{"formula": "NaY2FeO6", "sg": "R-3", "case": "uniaxial strain ∥ [0001]: -1.5%", "xc": "LDA", "effective mass of electrons [m_e]": 1.44}
{"formula": "Ga2SeS", "sg": "P63mc", "case": "uniaxial strain ∥ [1-100]: -1%", "xc": "mBJ", "effective mass of electrons [m_e]": 0.54}
{"formula": "MgZn3S3Se", "sg": "R3m", "xc": "PBE+D3(BJ)", "effective mass of electrons [m_e]": 0.17}
{"formula": "Ba3SrTi2O8", "sg": "Amm2", "xc": "r²SCAN", "remark": "doubtful", "effective mass of electrons [m_e]": 0.70}
{"formula": "CdZnSc4O8", "sg": "F-43m", "case": "under an applied pressure of 20 GPa", "xc": "mBJ", "effective mass of electrons [m_e]": 1.20}
{"formula": "PbSb2O6", "sg": "P-31m", "xc": "RPBE", "effective mass of electrons [m_e]": 0.41}
{"formula": "ScGaGeSiO7", "sg": "P1", "xc": "GGA-PBEsol", "effective mass of electrons [m_e]": 0.44}
{"formula": "Sc2AlN3", "sg": "Immm", "case": "+3% biaxial strain in the (001) plane, other dimensions held", "xc": "r²SCAN+rVV10", "remark": "doubtful", "effective mass of electrons [m_e]": 0.35}
{"formula": "lonsdaleite (C)", "case": "ε_biax = -2% in the (0001) plane", "xc": "GGA-PBE", "effective mass of electrons [m_e]": 0.38, "lab value": "unstrained C (diamond, Fd-3m): electron mass 0.386 m_e (single crystal, conductivity, time-resolved cyclotron resonance)"}
{"formula": "HfTi3O8", "sg": "C2/m", "xc": "r²SCAN", "remark": "doubtful", "effective mass of electrons [m_e]": 0.99}
{"formula": "Ag2SnCl6", "sg": "P4/mnc", "xc": "rSCAN", "effective mass of electrons [m_e]": 0.47}
{"formula": "SnSi5C6", "sg": "P3m1", "case": "at 1.5 GPa", "xc": "GFN1-xTB (tight binding)", "effective mass of electrons [m_e]": 0.74}
{"formula": "ZnGeO2", "sg": "C2/m", "xc": "LDA", "effective mass of electrons [m_e]": 0.21}
{"formula": "Cs2TlBiF6", "sg": "Fm-3m", "xc": "SCAN", "effective mass of electrons [m_e]": 0.43}
{"formula": "W2Mo2Se3Te5", "sg": "P3m1", "case": "+2% uniaxial strain along [0001]", "xc": "GLLB-SC", "effective mass of electrons [m_e]": 0.44}
{"formula": "MgPbTi2O6", "sg": "I4mm", "xc": "GGA-PBE", "remark": "doubtful", "effective mass of electrons [m_e]": 1.04}